crystal; space group; system; theory; remark; formation energy E_f [eV]
AlIn₅As₄Sb₂; #1; Al_As[0] (site 2 of 4), 24-atom simulation cell, with respect to the elemental phases; mBEEF; doubtful: it includes the strain energy of another functional's geometry; 2.36